Calculated properties

HSE06 on r2SCAN geometries run on amorphous InGaZnO4 (cooled at 270 K/ps), Zn atom (bonded to 5 O at 1.97 to 2.10 Å), defect-free, quenched sample 4 (remark: such values missed their lab check; a learned potential made the glass) finished: zinc-67 quadrupolar coupling C_Q = -7.1 MHz